Simulation summary

Calculations on W2V2SeTe7 (Pm, No. 6) (in the W2Mo2SeTe7 lattice) with LDA yield an electronic density of states near the Fermi level (within about 0.4 eV) of 0.518 states/eV per atom.